Relaxed structures from a DFT study of an adlayer of CH3O on Al-terminated D023-ZrAl3(110)

They can include metastable forms and reference structures, such as a clean host or a free molecule. Learned potentials proposed many of the starting structures, and made any amorphous part.

A slab (Al66C24H72O24Zr18), relaxed in rev-vdW-DF2 with the first 48 atoms held:
204
Lattice="12.1265 0 0 -0.2084 12.1247 0 0 0 27.5" pbc="T T F"
Al 6.063 0 6
Al 0.993 1.01 6
Al 8.05 2.021 6
Al 2.979 3.031 6
Al 10.036 4.042 6
Al 4.966 5.052 6
Al -0.104 6.062 6
Al 6.952 7.073 6
Al 1.882 8.083 6
Al 8.938 9.094 6
Al 3.869 10.104 6
Al 10.925 11.114 6
Al 3.529 0.505 7.417
Zr 10.662 1.439 7.417
Zr 5.437 2.602 7.417
Al 0.444 3.537 7.417
Al 7.502 4.546 7.417
Zr 2.508 5.481 7.417
Zr 9.41 6.644 7.417
Al 4.416 7.579 7.417
Al 11.474 8.588 7.417
Zr 6.481 9.523 7.417
Zr 1.256 10.685 7.417
Al 8.389 11.62 7.417
Al 6.063 0 8.834
Al 0.993 1.01 8.834
Al 8.05 2.021 8.834
Al 2.979 3.031 8.834
Al 10.036 4.042 8.834
Al 4.966 5.052 8.834
Al -0.104 6.062 8.834
Al 6.952 7.073 8.834
Al 1.882 8.083 8.834
Al 8.938 9.094 8.834
Al 3.869 10.104 8.834
Al 10.925 11.114 8.834
Zr 3.451 0.581 10.25
Al 10.584 1.516 10.25
Al 5.515 2.525 10.25
Zr 0.522 3.46 10.25
Zr 7.423 4.623 10.25
Al 2.43 5.558 10.25
Al 9.488 6.567 10.25
Zr 4.495 7.502 10.25
Zr 11.396 8.665 10.25
Al 6.403 9.599 10.25
Al 1.334 10.608 10.25
Zr 8.467 11.543 10.25
Al 1.88 8.036 11.522
Al 3.888 10.137 11.548
Al 6.104 0.03 11.6
Al 1.052 0.986 11.624
Al 4.919 4.981 11.65
Al 12.001 6.075 11.667
Al 6.896 7.108 11.707
Al 8.862 9.104 11.725
Al 10.996 11.08 11.652
Al 8.089 2.028 11.752
Al 2.975 3.014 11.776
Al 10.047 4.09 11.915
Zr 6.367 9.587 12.949
Zr 10.815 1.341 13.039
Zr 1.338 10.623 12.989
Zr 5.428 2.613 13.139
Zr 2.49 5.532 13.056
Zr 9.23 6.687 13.101
Al 4.548 7.432 13.149
Al 8.575 11.604 13.114
Al 3.728 0.245 13.158
Al 0.614 3.478 13.157
Al 7.266 4.743 13.211
Al 11.074 8.72 13.309
H 0.896 7.53 14.23
Al 11.386 5.465 14.313
O 2.139 9.188 14.314
Al 1.174 0.994 14.443
O 7.233 11.028 14.411
Al 7.968 2.435 14.498
O 4.784 8.971 14.603
Al 6.185 0.291 14.754
H 11.15 2.613 14.842
H 2.594 7.213 14.809
C 1.739 7.945 14.826
O 11.319 9.643 14.977
H 9.906 1.219 15.142
Al 5.028 5.351 15.11
H 7.92 9.176 15.121
Al 3.479 10.279 15.131
Al 10.955 11.436 15.215
O 2.33 2.026 15.375
O 4.661 3.475 15.356
C 10.355 2.177 15.501
C 7.693 10.183 15.523
O 9.289 3.157 15.675
Al 2.627 3.894 15.678
H 6.275 8 15.682
H 4.072 1.087 15.812
O 7.498 1.151 15.825
C 5.263 8.386 15.838
H 11.336 7.813 15.946
H 1.426 8.059 15.869
H 8.604 10.623 15.95
O 4.957 11.364 15.897
O 0.5 0.173 15.979
H 4.596 7.579 16.136
O 11.362 5.028 16.173
C 11.227 8.868 16.211
C 3.1 1.22 16.274
O 3.597 5.518 16.299
Al 8.073 6.589 16.266
H 6.914 10.161 16.281
H 2.654 0.227 16.395
O 6.368 5.656 16.441
H 5.451 1.895 16.465
H 10.816 1.946 16.467
C 5.363 2.973 16.521
H 6.377 3.388 16.544
H 5.276 9.134 16.639
H 0.836 6.242 16.748
H 10.236 9.001 16.663
O 2.732 9.931 16.66
O 9.993 11.505 16.669
H -0.117 9.185 16.913
Al 10.025 4.145 16.989
H 2.721 7.297 16.986
C 7.888 1.066 17.218
C -0.055 5.801 17.2
C 0.559 0.683 17.341
H 8.918 1.4 17.349
H 1.008 1.684 17.334
H 3.174 1.703 17.253
O 1.954 3.651 17.295
C 4.919 11.578 17.333
H 4.818 3.229 17.437
C 3.211 6.398 17.371
H 7.805 0.03 17.564
H 5.689 0.353 17.596
O 8.939 5.422 17.552
H 11.429 6.591 17.614
H 11.675 0.767 17.738
H 3.889 11.701 17.669
H 7.234 1.72 17.826
C 6.085 5.372 17.839
H 5.381 10.729 17.849
H 4.082 6.732 17.948
H 5.062 5.023 17.962
H 0.263 5.119 17.995
C 2.648 9.684 18.039
C 10.093 11.134 18.027
H 0.927 12.112 17.967
H 2.528 5.902 18.058
O 10.47 3.07 18.222
H 6.77 4.599 18.211
H 1.844 8.965 18.27
H 9.315 10.399 18.265
H 11.073 10.704 18.294
H 6.212 6.283 18.438
Al 7.472 8.32 18.483
H 3.586 9.264 18.453
C 2.321 3.63 18.646
O 7.2 10.044 18.613
H 2.428 10.606 18.613
H 9.919 12.011 18.681
H 3.371 3.943 18.823
C 9.034 5.523 19.014
H 2.215 2.607 19.068
H 9.508 8.47 19.224
H 1.687 4.299 19.259
H 10.072 5.684 19.339
H 8.424 6.366 19.343
H 8.643 4.601 19.467
O 11.511 8.115 19.544
H 11.712 2.143 19.589
C 10.918 2.91 19.553
C 7.035 10.741 19.839
H 6.209 11.471 19.753
O 1.959 7.055 19.933
H 11.315 3.847 19.974
O 6.786 7.744 19.963
C 10.282 8.528 20.045
H 7.954 11.302 20.087
H 10.088 2.56 20.193
H 3.939 7.594 20.254
H 10.281 9.583 20.384
H 3.573 5.866 20.511
C 3.166 6.894 20.632
H 6.287 5.857 20.698
Al 0.41 7.265 20.737
H 6.801 10.06 20.672
H 9.9 7.902 20.877
C 6.694 6.835 21.023
O 11.687 5.758 21.063
H 7.68 6.653 21.491
H 3.061 7.075 21.72
H 0.507 10.196 21.724
H 6.019 7.23 21.8
H 2.141 9.515 21.959
O 0.56 8.162 22.226
H 0.415 4.344 22.347
C 11.706 5.072 22.295
C 1.09 9.456 22.316
H 10.767 4.501 22.428
H 11.807 5.759 23.153
H 1.081 9.8 23.366
